DFT results

We ran DFT-r2SCAN on SrCo3Ga2 in P6/mmm (on the lattice of SrIr3Ga2) (remark: doubtful; without LO-TO splitting) and found that its ω_max(Γ) is 230 cm⁻¹.
When SnMgPb₂S₄ in P2/m (at the lattice parameters of Pb₂MgSnSe₄) is calculated with DFT-PBEsol (remark: without LO-TO splitting), the ω_max(Γ) is 216 cm⁻¹.
We ran PET-OMAD-S (machine-learned potential) on ordered Ga₀.₅Al₀.₅P in P3m1 (remark: without LO-TO splitting) and found that its ω_max(Γ) is 430 cm⁻¹.
When Zn₇BeS₅Se₃ in P3m1 is calculated with DFT-r2SCAN (remark: without LO-TO splitting), the ω_max(Γ) is 588 cm⁻¹.
We ran DFT-r2SCAN on ordered Ga₁.₅Al₀.₅NAs in Cmm2 (remark: without LO-TO splitting) and found that its ω_max(Γ) is 529 cm⁻¹.
When CoZr₂Si₂ in Immm is calculated with DFT-PBEsol (remark: without LO-TO splitting), the ω_max(Γ) is 419 cm⁻¹.
When ordered Hg₀.₄Zn₀.₆S₀.₄Te₀.₆ in R3m is calculated with DFT-r2SCAN (remark: without LO-TO splitting), the ω_max(Γ) is 317 cm⁻¹.
We ran DFT-PBEsol on Al₂CdSeTe₃ in P1 (remark: without LO-TO splitting) and found that its ω_max(Γ) is 344 cm⁻¹.
We ran DFT-PBEsol on InSrN in P4/nmm (remark: without LO-TO splitting) and found that its ω_max(Γ) is 601 cm⁻¹.
We ran DFT-PBEsol on ordered Mg₀.₅Hg₀.₅S in R3̄m (pressure: 2 GPa) (remark: without LO-TO splitting) and found that its ω_max(Γ) is 395 cm⁻¹.
We ran rVV10 on SrBi2O4 in C2/m (remark: without LO-TO splitting) and found that its ω_max(Γ) is 627 cm⁻¹.
When ordered In₀.₇₅Ga₀.₂₅As₀.₇₅Sb₀.₂₅ in Pmm2 is calculated with DFT-PBEsol (remark: without LO-TO splitting), the ω_max(Γ) is 236 cm⁻¹.